Computed values

Q: What does r2SCAN+rVV10 give for La7Br12Cl (space group R-3)?
A: The La 5d orbital occupancy per atom is 1.9, the VBM-referenced center of mass of the occupied La 5d partial DOS is -3.37 eV, the La 4f orbital occupancy per atom is 0.2, the VBM-referenced center of mass of the occupied La 4f partial DOS is -2.80 eV, the Br 4p orbital occupancy per atom is 5.3 and the VBM-referenced center of mass of the occupied Br 4p partial DOS is -5.19 eV.

Task: estimate the r2SCAN+rVV10 result for C9H19Br2N3O5Pt (space group P-1).
Answer: E_form -0.42 eV atom⁻¹

Task: estimate the r²SCAN result for TiCu3Se4 (space group P-43m).
Answer: reflectance dip wavelength 390 nm and R_min at the reflectivity dip 24 %

Q: What does r²SCAN give for Zr7Ba2O16 (space group R-3)?
A: The elastic stiffness constant C11 is 282 GPa, the elastic stiffness constant C12 is 137 GPa, the elastic stiffness constant C13 is 125 GPa, the elastic stiffness constant C33 is 341 GPa, the elastic stiffness constant C44 is 97.1 GPa and the elastic stiffness constant C14 is 1.5 GPa.

Task: estimate the r2SCAN+rVV10 result for IrLiRbCl6 (space group P312).
Answer: calculated smallest direct gap 0.15 eV

Q: What does r2SCAN+rVV10 give for USr2Tl3S6 (space group C2/m)?
A: The electron effective mass mn* (density of states) is 8.5 m₀, the NC (300 K) is 6.2e+20 cm⁻³, the gap to the next-higher conduction band in the same spin channel is 0.00 eV, the hole DOS effective mass is 21 m₀, the Nv at room temperature is 2.4e+21 cm⁻³ and the valence-band separation Ev1 − Ev2 within the VBM spin channel is 0.21 eV.

Q: What does r²SCAN give for Al3CuZr2 (space group R-3m) (remark: metallic, and in good metals electrons carry most of the heat)?
A: The ratio of bulk modulus to shear modulus is 1.45, the longitudinal sound velocity vL is 6.68 km s⁻¹, the sound velocity vT (shear mode) is 4.00 km s⁻¹, the Debye velocity is 4.43 km s⁻¹, the Debye temperature θD is 514 K and the κL,min is 1.2 W m-1 K-1.

Task: estimate the r²SCAN result for Co3Sn2S2 (space group R-3m).
Answer: absolute value of eQV_zz/h at the sulfur nucleus 5.90 MHz and highest zero-field quadrupole resonance frequency of the S nuclei 2.95 MHz